{"compound": "tetragonal Ti2RuSi2", "space_group": "P4/mbm", "method": "PBEsol", "bulk modulus B_0 [GPa]": 186}
{"compound": "monoclinic AgBS2", "space_group": "P21", "method": "r2SCAN", "bulk modulus B_0 [GPa]": 35}
{"compound": "HfV2Ag2", "space_group": "Cmcm", "method": "MACE-MPA-0 (machine-learned potential)", "bulk modulus B_0 [GPa]": 95}
{"compound": "tetragonal Mn2Co3Ni3", "space_group": "P4mm", "method": "PBEsol", "remark": "doubtful", "bulk modulus B_0 [GPa]": 208}
{"compound": "CdNiF4", "space_group": "Cmmm", "method": "PET-OMat-S (machine-learned potential)", "bulk modulus B_0 [GPa]": 90}
{"compound": "hexagonal Ca3SeC3", "space_group": "P-6m2", "method": "MACE-MPA-0 (machine-learned potential)", "bulk modulus B_0 [GPa]": 62}
{"compound": "tetragonal HfTiSi", "space_group": "P4/nmm", "method": "PBEsol", "bulk modulus B_0 [GPa]": 148}
{"compound": "rhombohedral Sb3AsAg4Se8", "space_group": "R-3m", "method": "PET-OMat-S (machine-learned potential)", "bulk modulus B_0 [GPa]": 58}
{"compound": "cubic perovskite KNbO3", "method": "HSE06", "bulk modulus B_0 [GPa]": 203, "measured": "KNbO3 (orthorhombic, Amm2): bulk modulus = 143 GPa (300 K, isothermal, Murnaghan fit up to 12 GPa, X-ray diffraction under pressure)"}
{"compound": "CrPt2Al", "space_group": "P4/mmm", "method": "PBEsol", "bulk modulus B_0 [GPa]": 208}
{"compound": "orthorhombic BeZnS2", "space_group": "Pmn21", "method": "PET-OMat-S (machine-learned potential)", "bulk modulus B_0 [GPa]": 78}
{"compound": "hexagonal Zr3Ti3CoSe2", "space_group": "P-62m", "method": "PBEsol", "bulk modulus B_0 [GPa]": 145}
{"compound": "trigonal Pd3V2S8", "space_group": "P-3m1", "method": "rVV10", "bulk modulus B_0 [GPa]": 19}
{"compound": "HfTiS4", "space_group": "Imma", "method": "SG4", "bulk modulus B_0 [GPa]": 48}
{"compound": "orthorhombic Ti2RuFe2IrZnGa", "space_group": "I212121", "method": "MACE-MPA-0 (machine-learned potential)", "bulk modulus B_0 [GPa]": 185}
{"compound": "tetragonal Zr4CoAg", "space_group": "P4/mmm", "method": "PBEsol", "bulk modulus B_0 [GPa]": 121}